Calculated properties

InGaAl2O6 [R3] by GGA-PBE -> enthalpy of formation -2.26 eV per atom
ZrO2 [P42/nmc], neutral Zr vacancy, 24-atom cell by GGA-PBE -> total spin magnetic moment of the cell 4 Bohr magnetons, maximum spin magnetic moment on a single atom 0.659 Bohr magnetons
ordered W0.5Mo0.5TeO6 [P4/mmm] by GGA-PBEsol -> ρ_calc 5.555 g/cm³, mean nearest-neighbour (NN) spacing 1.891 Å, a 7.572 Å, cell parameter along the c axis 3.790 Å, avg. distance from W to its 6 NNs 1.893 Å, avg. distance from Te to its 6 NNs 1.897 Å
cubic antiperovskite Na3OCl, Li_i⁰ defect, 35 atoms per supercell, pure elements as reference by GGA-PBE (remark: doubtful: it includes the strain energy of another functional's geometry) -> defect formation energy 1.93 eV